BaFe2Nb2O24P6 [P21/c, monoclinic] by r2SCAN+U → Ba-site V_zz -26.3 ×10²¹ V/m², (V_xx − V_yy)/V_zz at the Ba site 0.03, Ba quadrupolar coupling constant C_Q (absolute value) 150 MHz, highest ν_NQR(Ba) 75.0 MHz, Fe-site V_zz -0.55 ×10²¹ V/m², (V_xx − V_yy)/V_zz at the Fe site 0.70
Ni2O5Sr3 [Immm, orthorhombic] by r2SCAN+U → elastic stiffness C11 185 GPa, elastic stiffness C12 61.2 GPa, elastic stiffness C13 61.4 GPa, elastic stiffness C22 296 GPa, elastic stiffness C23 65.2 GPa, elastic stiffness C33 267 GPa
TlHgSbS3 [P21/m] by r2SCAN+rVV10 shifted to the HSE06 gap → refractive index at 589 nm in a direction 29° from the a axis 3.37, refractive index (589 nm, 28° from c) 3.87, real part of the refractive index for E ∥ b at 589 nm 4.57
CdNpO6Pb2 [P21/c, monoclinic] by r2SCAN shifted to the HSE06 gap → E_onset (direct absorption, α = 1/μm) 3.76 eV, computed absorption onset relative to the band gap 0.45 eV, E_onset (direct absorption, α = 10/μm) 4.10 eV, absorption coefficient at 589 nm from direct transitions 0.00 per μm, ideal solar cell efficiency η (thickness L = 0.5 μm, direct absorption) 0.8 %
MnRu2V [P4/mmm, tetragonal] by r2SCAN → normalized volume derivative of the magnetic moment, (V/M)(dM/dV) 0.86, incompressibility K 239 GPa
O3Rb3Tl [C2/m, monoclinic] by HSE06 → computed band gap 2.74 eV
BaCoUS3 [Cmcm] by HSE06 → computed band gap 0.00 eV
EuIO3Te [P21/c, monoclinic] by r2SCAN+rVV10 → magnetization M 1.00 μB per atom
diyttrium trisulfide (Y2S3) [C2/c, monoclinic] by r2SCAN+rVV10 → conduction-band effective mass 0.54 m0
O7SeY3 [C2221, orthorhombic] by r2SCAN → formation enthalpy -2.83 eV/atom
HPtTh [P21/m, monoclinic] by r2SCAN → average Th Bader charge 2.02 e, average Pt Bader charge -1.36 e, average H Bader charge -0.66 e
InSc [P4/mmm, tetragonal] by r2SCAN → normalized volume derivative of the magnetic moment, (V/M)(dM/dV) 0.47, incompressibility K 70.9 GPa